Computed values

We ran DD-RSH-CAM on Zn on As's site in alpha-As2Te3 (C2/m) (on the 4i site with 6 Te neighbours at a mean 2.88 Å) and found that its shortest Zn–Te bond length, q = -1 is 2.66 Å and its off-center displacement of Zn (charge state -1) is 0.66 Å.